Zn<sub>2</sub>BeMgO<sub>4</sub> (space group I-42m)
functional: r²SCAN
median ħω of optical transitions: 10.13 eV

CdLiAgSiSe<sub>2</sub>S<sub>2</sub> (space group P1)
functional: optB86b-vdW
median ħω of optical transitions: 5.248 eV
mixing enthalpy with respect to I-4 AgLiCdSiS<sub>4</sub> and I-4 AgLiCdSiSe<sub>4</sub>: 1.171 meV per atom

CsICl6 (space group R-3m)
functional: HSE
median ħω of optical transitions: 5.825 eV

MoYN<sub>3</sub> (space group C2/c)
functional: r²SCAN
median ħω of optical transitions: 5.250 eV

Se<sub>8</sub>TeO<sub>3</sub> (space group C2)
functional: r²SCAN+rVV10
median ħω of optical transitions: 3.672 eV

B<sub>2</sub>CS (space group I-42d)
functional: HSE
median ħω of optical transitions: 8.770 eV

ordered MgSb<sub>0.5</sub>As<sub>1.5</sub> (space group Cmc2<sub>1</sub>)
functional: HSE
median ħω of optical transitions: 3.969 eV

Hg<sub>2</sub>Sn<sub>4</sub>S<sub>3</sub>Te<sub>3</sub> (space group Pm)
functional: evGW0@r²SCAN
median ħω of optical transitions: 2.626 eV